Computed values

* Pb<sub>3</sub>STe<sub>2</sub> (space group No. 139): PBEsol average volume per atom 31.0 Å3/atom
* Al<sub>4</sub>ZrC<sub>4</sub> (space group No. 164), uniaxial [1-100] strain of -2%: SevenNet-0 (machine-learned potential) total energy per atom referenced to zero strain 3.685 meV per atom, σ (uniaxial, tension positive) -4.898 GPa
* NaYAsBr (space group R3m), at 4 GPa: r2SCAN average volume per atom 24.6 Å3/atom
* α-sodium aluminum dioxide, uniaxial [1-100] strain of -0.5%: PBE+D3 total energy per atom referenced to zero strain 0.228 meV per atom, σ (uniaxial, tension positive) -1.547 GPa